First-principles data

formula, case, theory, remark, highest-frequency H vibrational mode (harmonic) [1/cm], H Bader charge [e]
an O vacancy holding one H in amorphous In-Hf-Zn oxide (In:Hf:Zn = 3:1:2), "charge +1, with H bonded to In at 1.85 Å, Hf at 2.10 Å, and 2.44 Å from the nearest O", r²SCAN, a learned potential made the glass; this method's wavenumbers just missed their lab check, 1620, -0.54
an O vacancy holding one H in amorphous In-Sb oxide (In:Sb = 5:1), "charge +1, with H bonded to Sb at 1.74 Å, and 2.45 Å from the nearest O", r²SCAN, a learned potential made the glass; this method's wavenumbers just missed their lab check, 1770, -0.40
H at an O vacancy site in amorphous In Ta oxide with In and Ta in the atomic ratio 5:1, "q = -1, H–In = 1.90 and 2.02 Å, nearest O at 2.55 Å from H", r²SCAN, a learned potential made the glass; this method's wavenumbers just missed their lab check, 1359, -0.49
H_i in a-In-Si-O (In:Si = 5:1), "q = -1, H–In = 1.85 and 1.88 Å, nearest O at 2.54 Å from H", r²SCAN, a learned potential made the glass; this method's wavenumbers just missed their lab check, 1602, -0.43
H_i in a-In-Al-O (In:Al = 2:1), "q = -1, H–In = 1.78 and 2.15 Å, nearest O at 2.56 Å from H", r²SCAN, a learned potential made the glass; this method's wavenumbers just missed their lab check, 1649, -0.45
"single hydrogen atom at an oxygen vacancy site in amorphous In-Si-Zn oxide, cation ratio In:Si:Zn = 3:1:2", "q = +1, H–In = 1.89 and 1.92 Å, nearest O at 2.62 Å from H", r²SCAN, a learned potential made the glass; this method's wavenumbers just missed their lab check, 1402, -0.44
an O vacancy holding one H in amorphous In-Ga-Sn oxide (In:Ga:Sn = 4:1:1), "charge +1, with H bonded to Sn at 1.76 Å, and 2.43 Å from the nearest O", r²SCAN, a learned potential made the glass; this method's wavenumbers just missed their lab check, 1677, -0.39
H_i in a-In-Sn-O (In:Sn = 1:1), "-1 charge state, H–Sn and H–In bond lengths 1.83 and 2.17 Å, shortest H···O distance 2.45 Å", r²SCAN, a learned potential made the glass; this method's wavenumbers just missed their lab check, 1486, -0.46
H_i in a-Sn-Zn-O (Sn:Zn = 1:1), "q = -1, H–Zn = 1.60 and 2.00 Å, nearest O at 2.42 Å from H", r²SCAN, a learned potential made the glass; this method's wavenumbers just missed their lab check, 1652, -0.43
an O vacancy holding one H in amorphous In-Ga-Mg oxide (In:Ga:Mg = 1:1:1), "charge +1, with H bonded to In at 1.96 Å, In at 2.18 Å, In at 2.20 Å, Mg at 2.21 Å, and 2.60 Å from the nearest O", r²SCAN, a learned potential made the glass; this method's wavenumbers just missed their lab check, 1165, -0.56
interstitial H in amorphous In2O3 (in cells of 150 atoms), "q = -1, H–In = 1.73 and 2.02 Å, nearest O at 2.51 Å from H", r²SCAN, a learned potential made the glass; this method's wavenumbers just missed their lab check, 1858, -0.42